Mo adatom on Ta(110)
functional: transition-state theory on PBEsol with r2SCAN+rVV10's prefactor
remark: the same calculation in r2SCAN+rVV10 missed its lab check on barriers
surface-diffusion hop rate per path, lowest-barrier direction, 25 °C: 97 s⁻¹
surface-diffusion hop rate per path, lowest-barrier direction, 100 °C: 12000 s⁻¹
surface-diffusion hop rate per path, lowest-barrier direction, 250 °C: 3.1e+06 s⁻¹
surface-diffusion hop rate per path, lowest-barrier direction, 400 °C: 6.6e+07 s⁻¹

Si0.5Ge0.5(100)-(2×1):H (one H per dimer atom), etch step (*Ge)(*GeH)(*Si)SiH + HCl(g) → (*GeH)(*Si)SiHCl + *GeH (HCl breaking the Si-Ge back bond), attack on the 2.40 Å bond of Si, initial distances to H, Si, Ge and Ge of 1.49, 2.36, 2.40 and 2.45 Å respectively, 1.22 nm² slab cell
functional: HSE06-D3(BJ)//r2SCAN+rVV10 with a ωB97M-V cluster correction
remark: r2SCAN+rVV10 missed its lab check on barriers; a lower path may exist; one random arrangement of the alloy
E_act (adsorbed reactants → TS): 1.56 eV
transition-state energy relative to the separated reactants: 1.35 eV
activation energy of the reverse reaction: 1.47 eV
overall energy barrier (largest rise from any state to a later one): 1.56 eV

adsorbate-free CoSi2(111) cut to expose an intact Si-Co-Si sandwich layer, C atom (in C4H10AlO; bonded to 3 H and Al) of reacted AlMe2(OiPr) (split into C4H10AlO (on Co and Si) and CH3 (on Si)), adsorption density 0.91 nm⁻²
functional: PBEsol ΔSCF on r2SCAN+rVV10 geometries
remark: its lab check passed, but had no case like this; other products may be lower
EB(C 1s) (EF = 0, calibrated to one experimental line): 283.89 eV

tantalum trialuminide (I4/mmm), tantalum-on-aluminum antisite, Al(4d) site in the D0_22 phase
functional: LAK + defect scattering theory
remark: not checked against measurements; only the initial slope, as a whole at.% may add far less; may not be converged with the cell's size; spin-orbit coupling would change it
orientationally averaged specific residual resistivity (dilute limit): 78.9 μΩ cm per at.%

β-phase Si3N4 (0001) surface functionalized with NH2 at 6.0 groups/nm² and NH at 6.0 groups/nm², etch step (*N)2GeF2 + HF(g) + H2O(g) → (*N)GeF3···*NH + H2O(g) (HF adding across the Ge-N back bond, with H2O as the proton's relay; once the site has reacted with 1 HF; Ge in place of the reacting Si atom; the site also has a dative bond to *NH2), cell area 1.50 nm²
functional: r2SCAN+rVV10
remark: this method missed its lab check on barriers; a lower adsorbed state, with the proton already passed, may exist
E_act (adsorbed reactants → TS): 0.66 eV

third transition state in the aqueous cleavage of the Si-Si bond of SiH2(OH)-Si(SiH3)2GeH3 (a cluster model of SiGe) by HF, 3 further explicit waters, etchant at 1 mol/L, associative path; at this point: H transfer
functional: B3LYP-D4/C-PCM
r(Si–Si_leaving): 4.730 Å
imaginary frequency magnitude: 199 cm-1

amorphous indium gallium zinc oxide with an atomic ratio of In:Ga:Zn = 1:3:2, O atom (bonded to 1 In, 1 Ga and 1 Zn; 2.84 Å from the defect) at an O vacancy holding two H (charge 0; as two H on metals; the missing O was bonded to 2 Ga and 1 Zn; nearest metals Ga at 1.9 Å, Ga at 2.0 Å, Zn at 2.2 Å, Ga at 3.1 Å and Ga at 3.2 Å)
functional: r²SCAN
remark: not checked against measurements; a learned potential made the glass; with the core hole its sign may differ
O 1s binding energy shift in the initial-state approximation, relative to the O mean in the pristine film: -0.30 eV
O 1s binding energy shift without final-state effects, relative to the same atom in the absence of the defect: -0.25 eV

tetragonal (P42/nmc) ZrO2 with Ca on 3.12% of the cation sites and compensating vacancies on 1.56% of the O sites, clamped to the polar phase's (111) plane at +1% biaxial strain, in its own lowest orientation, one quasi-random Zr31CaO63 cell
functional: r2SCAN+rVV10
remark: not checked against measurements
shortest lattice parameter of the pseudocubic cell: 5.110 Å
intermediate axis length of the pseudocubic unit cell: 5.112 Å
max(apc, bpc, cpc): 5.220 Å

gas-phase ion-pair formation e⁻ + SiEt2Cl2 → SiEt2Cl⁺ + Cl⁻ + e⁻
functional: PBE0-D3(BJ)//ωB97X-D3(BJ)
remark: not checked against measurements
thermochemical reaction threshold ΔE(0 K): 7.89 eV

atomic O coadsorbed with 1.1 preadsorbed C6H6 per nm² on Mo(110), supercell area of 1.75 nm²
functional: rev-vdW-DF2
d(O_ads–Mo_surf), shortest: 2.05 Å

F-covered Si(100)-p(2×1) with all dimers doubly occupied (one F per dimer Si), C atom (in C7H5CoO2; bonded to O and Co, and to Si of the surface) of reacted CoCp(CO)2 (inserted into a surface Si-Si bond), adsorption density 0.85 nm⁻²
functional: r2SCAN ΔSCF on r2SCAN+rVV10 geometries
remark: not checked against measurements; other products may be lower
core-level C 1s binding-energy shift (relative to C bonded to O and Co in gaseous CoCp(CO)2): -2.14 eV
initial-state part of the C 1s shift (relative to C bonded to O and Co in gaseous CoCp(CO)2): 0.61 eV
final-state (screening) part of the C 1s shift (relative to C bonded to O and Co in gaseous CoCp(CO)2): -2.75 eV

pristine Pt(111), one impact of a neutral 6.8 eV Xe atom, incidence angle 30° from the surface normal, impact parameters 1.91 and 0.58 Å to two top-layer Pt atoms, slab at 0 K, at peak force on the projectile
functional: PBEsol on r2SCAN geometries
remark: not checked against measurements; one trajectory, not a mean
E_pot relative to the resting slab plus the isolated projectile: 2.94 eV